Calculated properties

Mg3Zn2CdCl6 (magnesium zinc cadmium chloride) (space group C2/m, #12)
functional: HSE06
remark: doubtful: the cell and its end members may not have kept one structure
E_mix (ref. MgCdCl2 and MgZnCl2, both R-3m): -1.733 meV per atom